Q: What does r²SCAN+rVV10 with HSE06 band edges give for Ba₃W₂O₉(011̄2) deposited on Cu₂O(110)?
A: The VBM of Ba₃W₂O₉ relative to Cu₂O is -2.75 eV and the CBM of Ba₃W₂O₉ relative to Cu₂O is 0.220 eV.

Q: What does r²SCAN+rVV10 with HSE06 band edges give for GaAs(110) deposited on BaSnO₃(110), coincidence cell 4?
A: The VBM of GaAs relative to BaSnO₃ is 2.32 eV and the CBM of GaAs relative to BaSnO₃ is 1.04 eV.